Formula, Case, Functional, Remark, "Transition-state energy relative to that on the clean surface, both referenced to the gas phase [eV]"
adsorbed HCOOH → adsorbed CHOH + adsorbed O on Ru(0001) bearing 1.3 adsorbed chd per nm², "1.59 nm² cell, chd: 1,3-cyclohexadiene", r²SCAN+rVV10//rev-vdW-DF2, the same calculation in rev-vdW-DF2 missed its lab check on clean surfaces' barriers; the search may have missed a lower arrangement of the layer; the clean surface's cell may differ in width, 0.20